Calculated properties

PBEsol run on Mo (molybdenum) (Im-3m), substitutional tungsten dopant (remark: this method missed its lab check) finished: isotropic elastic dipole (positive for lattice expansion) = 0.7 eV
r²SCAN run on diamond cubic silicon (Fd-3m), tellurium-carbon pair (Te_Si–C_i), defect charge +2, C1 point symmetry finished: smallest bond length r(C–Si) at the defect centre (64-site cell, one-point Brillouin-zone sampling) = 1.790 Å, net μ_spin = 0 Bohr magnetons
rev-vdW-DF2 on r²SCAN+rVV10 geometries run on methyl-terminated OSG (SiCOH) with Me/Si ≈ 0.33 (Si30C10O55H30 cell), one NO molecule, lowest-energy site in one cell, centered 2.2 Å from the nearest atom of the pristine glass, shortest contact O–H 2.57 Å (remark: not checked against measurements; the glass is a bond-switching model; the search can miss sites where the gas takes an electron or reacts; a lower site may be missing) finished: solution energy (relative to the free gas, negative if bound) = -0.23 eV
RPBE//rev-vdW-DF2 run on *CCHCHC(C)O → *CCHCHCC + *O over Ir(211) (remark: not checked against measurements) finished: reaction energy at infinite separation of the adsorbed species = -0.44 eV
PBE0-D3(BJ)//ωB97X-D3(BJ) run on gas-phase dissociative ionization e⁻ + SnCl3(SMe) → SnCl2(SMe)⁺ + Cl + 2 e⁻ (remark: not checked against measurements) finished: reaction threshold energy from thermochemistry at 0 K = 11.37 eV
HSE06 ΔSCF on r²SCAN+rVV10 geometries run on amorphous SiO2 with 4.1 Si-CH3 per nm², N atom (in a molecule with no bond to the surface; bonded to 2 H and C) of intact adsorbed aniline, coverage 0.69 per nm² (remark: its lab check passed, but had no case like this; one small patch, and a learned potential made the glass) finished: binding energy E_b of the nitrogen 1s level with respect to the vacuum level of the surface without adsorbates (calibrated to one measured line) = 403.63 eV
PBEsol run on HfO2:Al (Pca2₁, 6.25% cation-site substitution, 1.56% of O sites vacant for charge balance), zero stress, single Hf30Al2O63 SQS, homogeneous polarization switching via Pbcm, O ions crossing the cation planes (remark: the same calculation in r2SCAN+rVV10 missed its lab check; real films switch at far lower fields) finished: E_c,int from the path's maximum slope, forward direction = 19.1 MV/cm, E_c (intrinsic, max. path slope, backward) = 16.4 MV/cm
r²SCAN ΔSCF on r²SCAN+rVV10 geometries run on a-HfO2 functionalized with OH at 6.7 groups/nm², C atom (bonded to 3 H and Al; C-Al 1.96 Å) of intact adsorbed AlMe2Cl, adsorbate coverage of 0.84 per nm² (remark: not checked against measurements; one small patch, and a learned potential made the glass) finished: chemical shift of the carbon 1s binding energy relative to carbon bound to 3 H and Al in vapour-phase dimethylaluminium chloride = -2.37 eV, initial-state part of the C 1s shift (relative to C bonded to 3 H and Al in gaseous AlMe2Cl) = -1.22 eV, final-state (screening) part of the C 1s shift (relative to C bonded to 3 H and Al in gaseous AlMe2Cl) = -1.15 eV
r²SCAN-D4//PBE0-D3(BJ) run on gas-phase reaction Cu(Me-amd) → Cu + Me-amd, Me-amd: N,N'-dimethylacetamidinate (remark: not checked against measurements) finished: enthalpy of reaction at 298 K = 248.1 kJ/mol
r²SCAN-D4//ωB97X-D3(BJ) run on reaction NHCl(g) + e⁻ → NH⁺(g) + Cl⁻(g) + e⁻ (remark: not checked against measurements; a ground state's spin is unsure) finished: reaction threshold energy from thermochemistry at 0 K = 12.83 eV
r²SCAN run on amorphous mixed oxide of indium, gallium and zinc in the atomic proportions 2:1:1, Zn atom (bonded to 4 O at 1.93 to 2.02 Å), no defects, quench #5 (remark: such values missed their lab check; a learned potential made the glass) finished: ⁶⁷Zn NMR quadrupolar coupling parameter C_Q = -18.0 MHz, electric field gradient asymmetry parameter = 0.39
harmonic transition-state theory on rev-vdW-DF2 run on *C2H6 → *C2H5 + *H over Ni(111) (remark: this method missed its lab check on barriers) finished: decadic logarithm of the forward rate coefficient in s⁻¹ at 200 °C = 5.2, decadic logarithm of the forward rate coefficient in s⁻¹ at 300 °C = 6.3, decadic logarithm of the forward rate coefficient in s⁻¹ at 400 °C = 7.1, 300 °C reverse rate constant per site at unit coverages, log10(k/s⁻¹) = 7.6, log₁₀ of the surface reaction probability per collision from the gas phase at 300 °C = -5.7